Simulation summary

a-InGaZnO (In:Ga:Zn = 3:2:1), Zn atom (with a share of the trapped electrons; neighbours O at 1.91, 1.97 and 2.06 Å; nearest metal Ga at 2.52 Å; 2.91 Å from the defect) at interstitial H (charge -1; as a hydroxyl; nearest metals Ga at 2.4 Å, In at 2.8 Å, Zn at 2.9 Å, Zn at 3.0 Å and Ga at 3.6 Å)
functional: r²SCAN
remark: such values missed their lab check; a learned potential made the glass; it may ionize in a larger cell; metals trap two of the electrons, and in HSE06 such forms are almost never as stable as charge +1; includes a lasting rearrangement of the glass
⁶⁷Zn quadrupolar coupling constant C_Q: 31.2 MHz
EFG asymmetry parameter η: 0.21

uncovered (111) face of aluminum, band of the skeletal bend at CH bonded to two C (mixed with the skeletal bend at CH bonded to Al and two C; the lower in wavenumber of 2 such; one mode per cell) at the reacting site after the step RuCp2 → Ru(C5H5)* + C5H5*, 1.1 nm² cell
functional: r²SCAN+rVV10
remark: the product may have lower forms
share of the assigned vibration in the band: 72 %